Calculated properties

formula; space group; system; functional; remark; result
orthorhombic CsAs₂Se₃; Pnma, orthorhombic; chlorine atom occupying a selenium lattice site, site 4c at 0.09 0.25 0.59, in the growth that favours it most; r2SCAN+rVV10 with HSE06 band edges; -; "formation energy (charge +1, Fermi level at VBM) 0.03 eV; formation energy (charge 0, Fermi level at VBM) 1.19 eV; formation energy (charge -1, Fermi level at VBM) 2.47 eV"
sillenite-type Bi₁₂GeO₂₀; -; (110) surface plane, top layer half a layer of Bi, then 3 O; r2SCAN; -; perpendicular relaxation of the outermost bismuth atoms away from the slab's central plane -0.30 Å
monoclinic AuInS; P2₁/c, monoclinic; hydrogen interstitial, in the growth that favours it most; r2SCAN with HSE06 band edges; further charges may be stable; ΔHf (EF = E_VBM + Eg/2) 1.28 eV
triclinic AgTiF₆; P1̄, triclinic; (101̄) surface plane, top layer half a layer of Ag, then F; r2SCAN; -; γ_surf 0.27 J/m2